DFT results

PBE run on Li2TaNbO6 in R3, +1.6% uniaxial strain along [0001], other dimensions held finished: mean NN distance = 1.942 Å, d_min(Ta–first shell) = 1.910 Å, distance from Ta to its farthest first-shell neighbor = 2.132 Å
r²SCAN run on hexagonal As2 In2 Sr1 in P63/mmc, -3.6% uniaxial strain along [11-20], other dimensions held finished: mean NN distance = 2.768 Å, d_min(In–first shell) = 2.681 Å, distance from In to its farthest first-shell neighbor = 2.769 Å